Computed values

a Ge DB backed by three Ge atoms near the Ge(001)/GeO$_{2}$ interface (1.5 Å into the Ge from interface 2, total charge 0, reaction: Ge-H → bare Ge + H in a nearby bond) was studied in HISS + transition-state theory with a kT/h prefactor (remark: one path at one site in one model; may include a change elsewhere in the stack; more than one step, with one saddle converged; the products have a lower arrangement; not checked against measurements), where its zero-point-corrected log10 of the reverse reaction rate in s⁻¹ at 125 °C equals 5.6 and its zero-point-corrected log10 of the reverse reaction rate in s⁻¹ at 400 °C equals 8.8.
Within vdW-DF2, SiF$_{4}$ on unpassivated, bare Mo(110) (coverage 0.89 per nm², intact) (remark: at best metastable, as a reacted form is lower in r2SCAN+rVV10) is found to have a shortest interfacial F-Mo bond, adsorbate F to substrate Mo of 2.25 Å.